methylated amorphous SiO2 with 2.8 × 10¹⁴ Si-CH3/cm² and 1.4 × 10¹⁴ OH/cm² (SiOCH model), reaction [C2H3O2]* + Ru(acac)3 → acac* + [C2H3O2]Ru(acac)2 (Ru(acac)3 = tris(acetylacetonato)ruthenium) at a full inhibitor layer of acetic acid (bound by AcOH + OH* → C2H3O2* + H2O; 0.7 per nm²), 1.45 nm² supercell, gas pressure 10 Pa / transition-state theory on HSE06-D3(BJ)//r²SCAN+rVV10 (remark: not checked against measurements; a higher saddle may lie on the way; an unconfirmed saddle; crowded by its periodic images; one patch of a glass that a learned potential made; the slab may have a lower form; with estimated vibrations) / decadic logarithm of the rate coefficient in s⁻¹ for reaction out of the adsorbed state at 250 °C -14.9
amorphous Si3N4 surface with 4.3 NH2 nm⁻² and 4.3 NH nm⁻², reaction [C5H7O2]* + Ru(EtCp)(NC4H4) → EtCp* + [C5H7O2]Ru(NC4H4) (Ru(EtCp)(NC4H4) = (ethylcyclopentadienyl)(pyrrolyl)ruthenium) at a full inhibitor layer of acetylacetone (enol) (bound by Hacac + NH2* → C5H7O2* + NH3; 3.4 per nm²), less one molecule per cell,, 1.16 nm² supercell, gas pressure 10 Pa / transition-state theory on ωB97M-V//r²SCAN+rVV10 (remark: not checked against measurements; from a constrained structure, not a true saddle; its edge-sharing tetrahedra may be unusually reactive; one patch of a glass that a learned potential made; the slab has a lower form; with estimated vibrations) / decadic logarithm of the rate coefficient in s⁻¹ for reaction out of the adsorbed state at 250 °C -51.7